Task: estimate the DFT (PBEsol) result for the (010) surface of SrZn2Al5 (Immm) (18.3 Å film).
Answer: workfunction 4.0 eV